Simulation summary

| crystal | symmetry | case | functional | remark | result |
|---|---|---|---|---|---|
| carbon (C) | Fd-3m | substitutional Cu | r2SCAN | - | Bader charge of the Cu atom (defect charge +2) 0.71 e; Bader charge of the Cu atom (defect charge 0) 0.67 e; Bader charge of the Cu atom (defect charge -1) 0.63 e; Bader charge of the Cu atom (defect charge -2) 0.55 e |
| h-boron nitride | P63/mmc | Cu substituting for B | r2SCAN+rVV10 | - | Bader charge of the Cu atom (defect charge +1) 1.08 e; Bader charge of the Cu atom (defect charge 0) 1.05 e; Bader charge of the Cu atom (defect charge -1) 0.92 e; Bader charge of the Cu atom (defect charge -2) 0.71 e |
| gamma-indium monoselenide | - | interstitial Cu | r2SCAN+rVV10 | - | Bader charge of the Cu atom (defect charge +1) 0.44 e |
| HZO (HfZrO4) | P21 | Cu substituting for Hf, alloy with ordered site occupancies | r2SCAN | - | Bader charge of the Cu atom (defect charge +3) 1.34 e; Bader charge of the Cu atom (defect charge +1) 1.44 e; Bader charge of the Cu atom (defect charge -1) 1.44 e; Bader charge of the Cu atom (defect charge -2) 1.25 e; Bader charge of the Cu atom (defect charge -3) 0.75 e |
| Cu(111) + adatom | - | added Cu atom (originally bonded to 3 Cu) carrying 1 hfac and 1 PMe3, 1.37 nm² surface cell | r2SCAN+rVV10 | a state may be metastable | Bader charge of the Cu atom 0.45 e; total Bader charge of the ligands -0.62 e; outward displacement of the Cu atom 0.13 Å; length of the Cu atom's shortest bond to the surface 2.42 Å; number of the Cu atom's remaining bonds to the surface 3 |
| wurtzite CdS | P63mc | Cu on Cd's site | r2SCAN+rVV10 | - | Bader charge of the Cu atom (defect charge -1) 0.54 e |
| CuCl(110) facet | - | top Cu atom (originally bonded to 3 Cl) carrying 2 CNCH3, 1.60 nm² surface cell | r2SCAN+rVV10 | the whole slab distorted, so it may not be the real surface | Bader charge of the Cu atom 0.61 e; total Bader charge of the ligands 0.02 e; outward displacement of the Cu atom 1.54 Å; length of the Cu atom's shortest bond to the surface 2.32 Å; number of the Cu atom's remaining bonds to the surface 1 |
| gallium(III) nitride (GaN) | - | Cu substituting for Ga | r2SCAN | - | Bader charge of the Cu atom (defect charge +1) 1.10 e; Bader charge of the Cu atom (defect charge 0) 1.05 e; Bader charge of the Cu atom (defect charge -1) 0.92 e; Bader charge of the Cu atom (defect charge -2) 0.59 e |
| CuCl2(001) facet | - | top Cu atom (originally bonded to 4 Cl) carrying 2 H (the surface has 2 Cl fewer), 1.67 nm² surface cell | r2SCAN+rVV10 | a lower magnetic state may exist; a state may be metastable; an electron also moves, which the equation doesn't show; electrons also move or pair; includes a rearrangement of the surface | Bader charge of the Cu atom 0.75 e; total Bader charge of the ligands -0.32 e; outward displacement of the Cu atom -0.07 Å; length of the Cu atom's shortest bond to the surface 2.32 Å; number of the Cu atom's remaining bonds to the surface 2 |
| Si2ON2 | Cmc21 | Cu on Si's site | r2SCAN | - | Bader charge of the Cu atom (defect charge +1) 1.26 e; Bader charge of the Cu atom (defect charge 0) 1.29 e; Bader charge of the Cu atom (defect charge -1) 1.25 e; Bader charge of the Cu atom (defect charge -2) 1.09 e; Bader charge of the Cu atom (defect charge -3) 0.67 e |